Task: estimate the PBE+D3(BJ) result for InGaSeTe [P-6m2].
Answer: lattice constant a 4.060 Å and lattice constant c 16.46 Å

Task: estimate the DFT (PBE) result for the (100) surface plane of monoclinic tantalum niobium carbide Ta2NbC3 [No. 12] (20.0 Å thin film).
Answer: density of states within about 0.2 eV of the Fermi level 0.278 states/eV per atom

Task: estimate the rSCAN result for monoclinic Pb5S4Se [No. 12] (remark: doubtful: it includes the strain energy of another functional's geometry).
Answer: formation energy -0.7 eV/atom

Task: estimate the AM05 result for a neutral Zn vacancy in chalcopyrite ZnGeAs2 [I-42d] (32-atom cell, from the pure elements) (remark: doubtful: it includes the strain energy of another functional's geometry).
Answer: formation energy 1.5 eV

Task: estimate the PBE+D3(BJ) result for a 2D form of orthorhombic AlIn3Sb2Bi2 [No. 42] (1-layer).
Answer: cleavage energy 0.8 J/m2

Q: What does PBE+D3(BJ) give for the (100) surface plane of wurtzite-derived ZnSiN2 (10.6 Å thin film)?
A: The ionization energy is 5.3 eV.

Task: estimate the rev-vdW-DF2 result for a Se-for-S substitution (next to 2 Cd, 1 Co and 1 Sb) in monoclinic CoCdSb2S2 [No. 6] (on 1 of 8 sublattice sites).
Answer: density of states within about 0.4 eV of the Fermi level 0.337 states/eV per atom

Task: estimate the DFT (r2SCAN) result for the (010) surface plane of orthorhombic intermetallic Ru5Pt [No. 59] (6.4 Å thin film).
Answer: surface energy 3.1 J/m2

Task: estimate the DFT (PBEsol) result for the (010) surface plane of orthorhombic cadmium tin oxide Cd2SnO4 [No. 55] (10.0 Å thin film).
Answer: surface energy 0.9 J/m2

Q: What does PET-OMat-S (machine-learned potential) give for FeCoNi [Imm2] (remark: without LO-TO splitting)?
A: The highest zone-center phonon frequency is 255 cm-1.

Task: estimate the rSCAN result for the (001) surface plane of monoclinic Co2GeSi [No. 4] (9.0 Å thin film).
Answer: work function 4.7 eV

Task: estimate the AM05 result for cubic Cs2SiCl6 [No. 225] (remark: doubtful).
Answer: hole mass (harmonic mean over directions) 2.326 m_e